Q: What does r²SCAN give for Mn₂Co₄Ga₂C (1 0 1) in I4/mmm (film 12.6 angstroms in thickness) (remark: doubtful)?
A: The specific surface energy is 1.97 J/m^2.